DFT results

With r²SCAN, we obtain for Y4Ni17Ru3(21-30) (space group P-62m, No. 189) an E_surf of 2.18 J m-2.
With r2SCAN+rVV10, we obtain for the (101) surface of BiZnO2F (space group P4mm) an E_surf of 0.87 J m-2.